Simulation summary

crystal, symmetry, system, theory, remark, result
trigonal IrZrAs, P31m, "Si substituting for As (next to 3 Ir and 6 Zr), 1 out of 9", DFT (LDA), "doubtful: the average over energy may be far from the value at the Fermi level itself, and can even change the other way", density of states within about 0.4 eV of the Fermi level 0.609 states/eV per atom
TiW2NbO8, Pmmm, "neutral W vacancy (site 1 of 2), 36-atom cell", OFR2, -, density of states within about 0.4 eV of the Fermi level 0.380 states/eV per atom
rhombohedral Hf8CN4, R-3m, "W substituting for Hf (3-fold site), 1 out of 32", DFT-r2SCAN, -, density of states within about 0.4 eV of the Fermi level 0.420 states/eV per atom
tetragonal Rh2FeS4, I41/amd, "Cr substituting for Fe, 1 out of 4", DFT-r2SCAN, doubtful: the cell isn't fully relaxed, density of states within about 0.4 eV of the Fermi level 0.349 states/eV per atom; spin polarisation near the Fermi level -29.39 %; net spin moment of the cell 16 μB; largest spin moment on one atom 3.352 μB
Hf2W2C3Si, P63/mmc, -, LAK, -, density of states within about 0.4 eV of the Fermi level 0.329 states/eV per atom
tetragonal Al4CoFe2, I4/mmm, "neutral Co vacancy, periodic cell with 28 atoms", N12, "doubtful: the average over energy may be far from the value at the Fermi level itself, and can even change the other way", density of states within about 0.4 eV of the Fermi level 0.731 states/eV per atom
A15 Mo3Pt, Pm-3n, -, r2SCAN+SOC, -, density of states within about 0.4 eV of the Fermi level 0.960 states/eV per atom
monoclinic Pd4Pt5FeMg4, Cc, far configuration, DFT-PBEsol, -, density of states within about 0.4 eV of the Fermi level 0.591 states/eV per atom; spin polarisation near the Fermi level -23.88 %; net spin moment of the cell 7.265 μB; largest spin moment on one atom 3.110 μB; interaction energy of the pair (negative for attraction) 0.109 eV
triclinic Cu19Ag, P-1, -, DFT-PBEsol, -, density of states within about 0.4 eV of the Fermi level 0.295 states/eV per atom
rhombohedral Tl13Na3K8, R-3m, "neutral Na on the Tl site (next to 5 K, 1 Na and 6 Tl), periodic cell with 24 atoms", WC, -, density of states within about 0.4 eV of the Fermi level 0.412 states/eV per atom
AlB2-type yttrium disilicide, -, "As substituting for Si, 4.17% As-doped", DFT-PBEsol, -, density of states within about 0.4 eV of the Fermi level 0.508 states/eV per atom
tetragonal In3PdMg12, P4/mmm, "neutral Mg vacancy (site 2 of 5), periodic cell with 32 atoms", vdW-DF-C09, -, density of states within about 0.4 eV of the Fermi level 0.420 states/eV per atom
ScHf2Zr4Ti, P4/mmm, "Pb substituting for Ti, 1 in 4", DFT-HSE06, -, density of states within about 0.4 eV of the Fermi level 1.038 states/eV per atom
SnGe11, Pm, "neutral Ge vacancy (site 11 of 11), 24-atom cell", DFT-HSE06, -, density of states within about 0.4 eV of the Fermi level 0.123 states/eV per atom
TaNb7, I4/mmm, -, optB88-vdW, -, density of states within about 0.4 eV of the Fermi level 1.439 states/eV per atom
rhombohedral Sn4AuNi2, R-3m, -, MS1, -, density of states within about 0.4 eV of the Fermi level 0.350 states/eV per atom
hexagonal Ga2Ti6C, P-62m, "Zr substituting for Ti (14-fold site), 1 out of 18", DFT-PBEsol, -, density of states within about 0.4 eV of the Fermi level 0.940 states/eV per atom
cubic PdBaSi, P213, "Ge substituting for Si, 1 out of 8", DFT-PBEsol, -, density of states within about 0.4 eV of the Fermi level 0.344 states/eV per atom
orthorhombic Al9MoNbTa, Fmm2, "Fe substituting for Al (next to 8 Al, 2 Nb and 2 Ta), 1 out of 27", DFT-PBEsol, -, density of states within about 0.4 eV of the Fermi level 0.292 states/eV per atom; spin polarisation near the Fermi level -32.38 %; net spin moment of the cell 2.285 μB; largest spin moment on one atom 1.926 μB
Sc4GaTe2Se, P2/m, "neutral Te interstitial, 32-atom cell", DFT-HSE06, doubtful: a label or description may not fit the structure that was computed, density of states within about 0.4 eV of the Fermi level 0.353 states/eV per atom
Nb3Bi, Pm-3n, "Cd substituting for Bi, 1 in 8", DFT-PBEsol, -, density of states within about 0.4 eV of the Fermi level 0.963 states/eV per atom
tetragonal SnIrSr5N2, P4/mmm, "neutral Ir on the Sn site, periodic cell with 36 atoms", DFT-r2SCAN, not the ground state; doubtful, density of states within about 0.4 eV of the Fermi level 0.353 states/eV per atom; net spin moment of the cell 9.475 μB
triclinic Sn2Si5, P1, -, DFT (LDA), -, density of states within about 0.4 eV of the Fermi level 0.112 states/eV per atom
tetragonal Al4CoFe3, P4/mmm, "Pb substituting for Al (next to 4 Co and 4 Fe), 1 out of 16", DFT-PBEsol, -, density of states within about 0.4 eV of the Fermi level 0.941 states/eV per atom; spin polarisation near the Fermi level -46.88 %; net spin moment of the cell 6.804 μB; largest spin moment on one atom 0.747 μB